Computed values

Calculations on the point defect Al_{Ge} in monoclinic Ti2Hf2GeSi7 (space group #5) (1/4 substitution) with DFT-HSE06 yield a substitution energy of 0.16 eV.

With MACE-MPA-0+D3(BJ) (machine-learned potential), we obtain for triclinic Lu5SbTeO12 (space group #1) an energy of formation of -3.13 eV per atom.

With DFT-r2SCAN, we obtain for the orthorhombic Ni2CaP4 (010) surface (space group #70) (6.9 Å thin film) a density of states within about 0.2 eV of the Fermi level of 0.373 states/eV per atom.

With DFT-r2SCAN, we obtain for the point defect V_{O}^0 (next to 2 Rh and 1 Te) in monoclinic Rh2MnTeO8 (space group #10) (simulation box of 24 atoms) a density of states within about 0.4 eV of the Fermi level of 0.329 states/eV per atom, a spin polarisation near the Fermi level of 13.08 %, a net spin moment of the cell of 6.057 μB and a largest spin moment on one atom of 2.699 μB.